Computed values

A neutral native O interstitial in BaYCuNiO5 in P4mm, #99 (cell size N_atoms = 36) was studied in DFT-PBEsol, where its N(E) within ~0.4 eV of EF equals 0.373 states/eV per atom.
Within rMS-RPBEl, a neutral vacancy on the Bi sublattice in BiGaSnTe in R3m, #160 (cell size N_atoms = 28) is found to have a N(E) within ~0.4 eV of EF of 0.194 states/eV per atom.
A Se substitutional on S (next to 4 Ni) in CoNi5S8 in F-43m, #216 (with 12.5% selenium) was studied in DFT-PBEsol, where its N(E) within ~0.4 eV of EF equals 0.582 states/eV per atom.
An In substitutional on Ag in AgCuSn in F-43m, #216 (1 in every 8 substituted) was studied in DFT-r2SCAN, where its N(E) within ~0.4 eV of EF equals 0.356 states/eV per atom.